First-principles data

Calculations on the W impurity in a Σ7 [-111](321) symmetric tilt boundary of BCC Mo (on Mo sites, solute coverage 1.08 atoms/nm²) with r2SCAN (remark: the solute's site lies off the boundary plane) yield a nearest-neighbor W-Mo distance (shortest) of 2.70 Å, a net atomic charge of the W solute from Bader analysis of -0.14 e and a Δδn (normal expansion, relative to clean GB) of 0.00 Å.